Calculated properties

Formula  Symmetry  Case  Functional  Remark  Result
3R-WS2  R3m  W vacancy  r2SCAN+rVV10 with HSE06 band edges  further charges may be stable  zero-phonon line energy E_ZPL for capture of a hole by the defect with charge -2 0.81 eV; Franck–Condon relaxation energy on hole trapping by the -2 charge state 0.05 eV; PL peak position for radiative hole capture by the -2 charge state 0.76 eV; emission FWHM at 300 K for hole capture in charge state -2 0.12 eV
chalcopyrite copper aluminum diselenide  I-42d  copper interstitial  r2SCAN with HSE06 band edges  -  number of unpaired electrons per defect of charge +1 0.00; number of unpaired electrons per defect of charge 0 1; number of unpaired electrons per defect of charge -1 0.00
HfSiO4  I41/amd  B on Si's site next to Y on Hf's site  PBE0  -  transition level ε(0/-1) measured from the VBM 1.94 eV; transition level ε(-1/-2) measured from the VBM 2.00 eV
AlB2-type manganese diboride  P6/mmm  (10-11) face, B-terminated, with Mn beneath  r2SCAN  -  surface formation energy 1.74 J m⁻²
CaCuSF  P4/nmm  Cu on Ca's site, in the growth that favours it most  r2SCAN with HSE06 band edges  -  defect formation energy of the -3 charge state for EF at the valence band edge 8.47 eV
CdFe2O4 spinel ferrite  -  (311) face, terminated by a half-occupied layer of Fe, with 2 O beneath, from the bulk band edges  r2SCAN+U  -  VBM depth below vacuum 5.73 eV
Cu3Sb0.125As0.875S4  I-42m  chemically disordered alloy  HSE06  -  energy gap to the conduction band edge at the zone-boundary point k = (0.5, 0.5, 0.5) 0.94 eV
monoclinic Y2Sc3Rh2  C2/m  (001) face, Sc-terminated, with Rh beneath  r2SCAN  -  surface formation energy 1.18 J m⁻²
rhombohedral Sr3IrO6  R-3  oxygen vacancy hopping, ion charge: -2, path: the easiest  r2SCAN on a learned potential's paths  -  barrier height for migration 1.97 eV
bixbyite In2O3  Ia-3  F on O's site next to Mg on In's site  HSE06  -  net magnetic moment of the defect with charge +1 1 Bohr magnetons; net magnetic moment of the defect with charge 0 0 Bohr magnetons
orthorhombic LaCoAl4  Pmma  (100) face, terminated by a half-occupied layer of Al, with Al and Al beneath  r2SCAN  -  E_vac − EF 4.36 eV
zinc-blende SiGe  -  antimony on the silicon site neighboring a fluorine interstitial, an ordered alloy  HSE06  shallow levels aren't counted  charge state stable across the entire band gap 0 e
triclinic MnSnF4  P-1  (1-10) face, terminated by a half-occupied layer of Sn2F2, with F beneath, from the bulk band edges  r2SCAN+U  -  VBM depth below vacuum 6.09 eV
tetragonal Zr2CoH5  P4/ncc  (211) face, H-terminated, with H and H beneath  r2SCAN  -  change in distance of the outermost H atoms from the slab midplane on relaxation 0.03 Å
Ba2TaO3N  Cmcm  (100) surface, ending in BaO over TaON, from the bulk band edges  HSE06  -  conduction band minimum below the vacuum level 0.71 eV
Tm2O3  Ia-3  (111) surface, ending in 3 O over 3 O and 3 O, from the bulk band edges  r2SCAN  4f levels left out  VBM depth below vacuum 6.40 eV